At the PBEsol level, a (11-20)-oriented Ag3Al surface (P-6m2, no. 187) (5.8 Å film) (remark: doubtful) shows a density of states within about 0.2 eV of the Fermi energy of 0.330 states/eV per atom.
According to PBEsol, the (110) surface of Ni2CuAl (Pmmm) (10.3 Å film) has a density of states within about 0.2 eV of the Fermi energy of 0.430 states/eV per atom.
According to r2SCAN, a (100)-oriented MnNi4Ge surface (C2/m, no. 12) (7.5 Å film) has a density of states within about 0.2 eV of the Fermi energy of 0.718 states/eV per atom, a spin polarization near the Fermi level of -40.87 % and a largest single-site spin moment (m_max) of 3.610 μB.
According to HSE06, a (100)-oriented slab of SrPtAuSn2 (about 9 Å thick (on the ordered crystal's own axes), with Ge for the outermost Sn) (remark: doubtful) has a density of states within about 0.2 eV of the Fermi energy of 0.442 states/eV per atom.